AsTeSe glass (atomic ratio As:Te:Se = 30:59:11); r2SCAN with HSE06's shift (remark: a learned potential made the glass; this method failed a lab check: Tauc gap, between like materials); calculated optical band gap (Tauc) 0.719 eV
Al₁₄.₃Zr₁₄.₃Ga₆.₂Hf₁.₈O₆₃.₂ glass; r2SCAN with HSE06's shift (remark: a learned potential made the glass); calculated optical band gap (Tauc) 5.42 eV; refractive index at 633 nm 1.960
Si₂₅Ti₈.₃O₆₆.₇ glass; r2SCAN with HSE06's shift (remark: a learned potential made the glass); calculated optical band gap (Tauc) 4.95 eV; refractive index at 633 nm 1.623
InGeTeSe glass (atomic ratio In:Ge:Te:Se = 7:27:30:36); r2SCAN with HSE06's shift (remark: a learned potential made the glass; this method failed a lab check: Tauc gap, between like materials); calculated optical band gap (Tauc) 0.825 eV